polar orthorhombic Hf0.75Zr0.25O2 (space group 29) with cation-site Ga at 12.5% and compensating O vacancies on 3.12% of the O sublattice, stress-free, one quasi-random Hf21Zr7Ga4O62 cell, lowest unconstrained path found for polarization reversal in 32 formula units | DFT-r2SCAN (remark: not checked against measurements) | switching barrier: 49.7 meV per formula unit
bare Co(0001), reaction F* + SiF3* → SiF4 (ligand's removal by a reducing agent's fragment; following SiF4 → SiF3* + F*; the grafted Si is bonded to one Co of the surface), 0.84 nm² cell | RPBE//r2SCAN+rVV10 (remark: not checked against measurements) | reaction energy (to the separated products): -0.86 eV | reaction energy (to the adsorbed products, before desorption): 0.50 eV
cubic SrTiO3 (Pm-3m) with W on 6.25% of the Ti sites (1.0×10²¹ cm⁻³), periodic array of neutral dopants, at the undoped r2SCAN lattice, no spin-orbit coupling | DFT-r2SCAN (remark: not checked against measurements) | Fermi level above the conduction band edge (undoped host with as many electrons in jellium): 0.227 eV
ZnInGaO4 (space group R3m), vanadium incorporated on the indium sublattice, ordered model, charge +1, 1 unpaired electron, no free-carrier scattering, averaged over directions | PBEsol (partly with r2SCAN force constants) + T-matrix and Boltzmann transport (remark: the same calculation in r2SCAN missed its lab check on dopants that give free carriers; the defect's scattering is probably a little low; leaves out scattering by the defect's spin or reorientation; the change in the bonds probably reaches beyond the atoms calculated; the real, disordered material conducts heat much less well; sensitive to a small gap between the defect's levels) | lattice thermal conductivity at 300 K (1e17 defects/cm³): 22.7 W/(m K) | lattice thermal conductivity at 300 K (1e18 defects/cm³): 22.7 W/(m K) | lattice thermal conductivity at 300 K (1e19 defects/cm³): 22.1 W/(m K) | lattice thermal conductivity at 300 K (1e20 defects/cm³): 18.9 W/(m K) | lattice thermal conductivity at 300 K (1e21 defects/cm³): 11.6 W/(m K)
4H-SiC, vanadium incorporated on the silicon sublattice complexed with fluorine incorporated on the carbon sublattice, 4H polytype, charge +3, spin 1/2, on the quasi-cubic site of C and the quasi-cubic site of Si, about C1 symmetry, nucleus: Si with 4 C at 1.85 to 1.94 Å and 1 V at 2.62 Å, 2.62 Å from the atom with the most spin | r2SCAN on HSE06 geometries (remark: the isotropic part lacks core polarization) | isotropic ²⁹Si hyperfine coupling a: -31.2 MHz | axial ²⁹Si hyperfine coupling b (A∥ = a + 2b): -1.32 MHz
amorphous 1:3:6 indium-gallium-zinc oxide, O atom (bonded to 2 In and 2 Zn at 2.03 to 2.12 Å), defect-free, quenched sample 6 | LAK on r2SCAN geometries (remark: such values missed their lab check; a learned potential made the glass) | quadrupole coupling C_Q of ¹⁷O: 2.54 MHz
monoclinic HfO2(-111) hydroxylated to 2.3 terminal OH/nm² and 2.3 bridging OH/nm², with 2.3 H2O/nm², reaction O-H* + HfCl4 → O-HfCl3* + HCl (first ligand exchange), 1.31 nm² cell | r2SCAN+rVV10 (remark: not checked against measurements; other bonds change too) | reaction energy (from the separated reactants to the separated products): -1.36 eV
clean Ru(0001) surface, band of the rock of CH3 bonded to N (mixed with the antisymmetric N-C stretch of CH3 bonded to N; the 3rd highest in wavenumber of 3 such; 2 modes per cell) at the reacting site after the step SiMe3* → SiMe2* + Me* (earlier: SiMe3(NMe2) dissociates at its bond to NMe2), 1.0 nm² cell | r2SCAN+rVV10 (remark: not checked against measurements; the product may have lower forms) | infrared intensity (per cell, field normal to the surface): 0.0 km/mol